DFT results

At the DFT (r2SCAN) level, In4S3Se3(100) surface (C2) (d_slab = 4.9 Å) shows an electron affinity of 5.2 eV. According to HSE12, a freestanding sheet of SrGe2I6 (C2/m) (number of layers: 1) has an electron affinity of 3.4 eV. According to DFT (PBEsol), the (11-20) surface of MgZn3S3Se (P3m1) (9.7 Å film) has an electron affinity of 3.6 eV. At the SCAN+rVV10 level, the (010) surface of Ca2PbSnO6 (P21/c) (11.6 Å film) shows an electron affinity of 5.1 eV.